When Cs2FeF5 [P4/mmm] is calculated with r2SCAN, the crystal density is 3.961 g/cc, the average nearest-neighbor distance is 2.225 angstrom, the lattice constant a is 6.585 angstrom, the unit cell dimension c is 4.028 angstrom and the average nearest-neighbor distance at the 6-coordinate Fe site is 1.948 angstrom.

We ran HSE06 on Ag2SrTe2 [I4/mmm] and found that its bulk modulus K is 43 GPa.

We ran TM on VTi3C2P2 [P-6m2] (P-6m2 configuration, 20% heteroatomic pairs) (remark: doubtful: it includes the strain energy of another functional's geometry) and found that its energy relative to the ordered P3m1 structure is -0.577 meV/atom.

We ran r2SCAN on CuLiSe [P63/mmc] and found that its minimum optical phonon frequency ω_min at the Γ point (imaginary modes negative) is -45.41 cm-1.

When TiClI3 [P63mc] is calculated with vdW-DF, the average volume per atom is 45.6 Å³ per atom.

When VZr3C2P2 [P-3m1] is calculated with PBEsol, the enthalpy of formation is -1.04 eV per atom.

We ran r2SCAN on BaSrCr4O8 [P-31m] and found that its total magnetic moment per atom is 0.86 μ_B/atom.

We ran EAM (force field) on AlCuTi2 [Pmmm] ((001) biaxial strain, ε = +3%) (remark: doubtful: it relaxed to a cell whose proportions differ from the given one's by over 8%) and found that its elastic strain energy is 11.60 meV/atom and its mean in-plane stress σ∥ (positive = tensile) is 3.819 GPa.

When Ga3Ni4Mg [R-3m] is calculated with PBEsol+DMFT, the long-time d-shell moment in the paramagnet (maximum over sites) is 0.052 Bohr magnetons, the instantaneous d-shell moment (maximum over sites) is 0.962 Bohr magnetons and the quasi-particle mass in units of the bare band mass is 1.228.

When AlAgCoTi [I-4m2] is calculated with r²SCAN-L, the average volume per atom is 14.4 Å³ per atom.

We ran PBEsol on stannite copper cadmium tin sulfide (uniaxial strain ∥ [100]: +0.5%) and found that its average volume per atom is 20.8 Å³ per atom.

We ran PBEsol0 on In4TlI5 [R-3m] and found that its average volume per atom is 40.7 Å³ per atom.

When AgSrBaSb [F-43m] is calculated with r²SCAN+rVV10, the average electron effective mass is 0.16 m_e.

When Sn2Zn2Au2Sc3 [Cm] is calculated with HSE06, the enthalpy of formation is -0.62 eV per atom.

When GeSc2Te4 [I-4] is calculated with revTPSS, the average electron effective mass is 0.77 m_e.

We ran r2SCAN on CeMnNiGe2 [I-4m2] and found that its total magnetic moment per atom is 0.98 μ_B/atom.

When Pd4CuNiIn6 [I4/mmm] is calculated with HSE06, the average volume per atom is 17.0 Å³ per atom.

When Hf2OCl5 [I4/mmm] is calculated with SCAN+rVV10 (remark: doubtful: it includes the strain energy of another functional's geometry), the enthalpy of formation is -2.20 eV per atom.

When VS2H [R3m] (with the lattice vectors of NbS2H) is calculated with LDA, the elastic constant C33 is 13.33 GPa and the ν (Hill average) is 0.131.

We ran r2SCAN on Hg2Be3Se3Te2 [Cm] (+2% uniaxial strain along [010], other dimensions held) and found that its average electron effective mass is 0.15 m_e.

We ran PBEsol on TaFe6Al [P4/mmm] and found that its DOS within ~0.2 eV of EF is 0.811 states/eV per atom, its spin polarisation near the Fermi level is -47.86 %, its maximum local spin moment is 2.068 Bohr magnetons, its magnetocrystalline anisotropy per atom (positive favours an easy axis over an easy plane) is 0.050 meV/atom, its E_MCA/V (easy axis positive) is 0.673 MJ/m³ and its mL (most magnetic element) is 0.073 Bohr magnetons.

When calcium fluoride [P42/mnm] is calculated with PBEsol, the orientationally averaged effective hole mass (harmonic average) is 4.564 m_e.

When PICl6 [P-421m] (at 2 GPa) is calculated with HSE06+D3, the theoretical lowest direct band-gap energy E_dir is 3.694 eV and the median photon energy of the optical transitions is 9.707 eV.

We ran r²SCAN+D3(BJ) on Sn3ZrS5Te3 [P3m1] (at a pressure of 1.5 GPa) and found that its change in cell volume is -4.492 %.